## Mo2S3Se [Pm], sheet, 1 layer
PET-OMat-S+D3(BJ) (machine-learned potential) results
cleaving energy: 0.51 J/m^2

## ST12 germanium, (001) facet, 8.9 Å thick hydrogen-passivated film
PBE results
electron affinity χ: 3.82 eV

## TiVO<sub>4</sub> [Cmmm, #65], neutral H interstitial defect, 24-atom simulation cell
r2SCAN results
DOS within ~0.4 eV of E<sub>F</sub>: 0.286 states/eV per atom
spin polarization near E<sub>F</sub>: 99.58 %
cell spin magnetic moment: 5 μB
highest spin magnetic moment among all atomic sites: 1.194 μB

## HfVZn6 [P4/mmm]
r2SCAN results
DOS within ~0.4 eV of E<sub>F</sub>: 0.501 states/eV per atom

## Na<sub>2</sub>MgMn<sub>3</sub>O<sub>8</sub> [R-3m, #166]
PBE results
magnetic moment per atom: 0.64 Bohr magnetons per atom

## Al<sub>2</sub>InGa<sub>9</sub>N<sub>12</sub> [Cm, #8]
SevenNet-0 (machine-learned potential) results
atomic volume: 11.8 A^3/atom

## Y2SiGeO7 [Cm]
MACE-MPA-0 (machine-learned potential) results
G<sub>VRH</sub>: 50.30 GPa
Hill Young's modulus E<sub>H</sub>: 133.3 GPa
highest Γ-point phonon frequency of the simulation cell: 957.4 1/cm
mixing enthalpy with respect to C2/m Y<sub>2</sub>Si<sub>2</sub>O<sub>7</sub> and C2/m Y<sub>2</sub>Ge<sub>2</sub>O<sub>7</sub>: 4.337 meV per atom

## Li<sub>2</sub>KAgF<sub>4</sub> [I-4, #82]
r2SCAN results
remark: doubtful: it includes the strain energy of another functional's geometry
mixing enthalpy with respect to I-42d LiAgF<sub>2</sub> and I-42d LiKF<sub>2</sub>: 3.001 meV per atom